Simulation summary

compound; symmetry; system; theory; result
Cu3In; P-3m1; at a pressure of 2 GPa; PBE+SOC; "density of states within about 0.2 eV of the Fermi level 0.294 states/eV per atom; mean Fermi velocity 8.393 10⁵ m/s"
NaRbNbSe2; P3m1; -; GGA-PBE; density of states within about 0.2 eV of the Fermi level 0.536 states/eV per atom
Hf2MoN3; Immm; at a pressure of 12 GPa; GGA-PBEsol; density of states within about 0.2 eV of the Fermi level 0.354 states/eV per atom
CoNiSi2Bi2; R3m; -; r²SCAN; density of states within about 0.2 eV of the Fermi level 0.489 states/eV per atom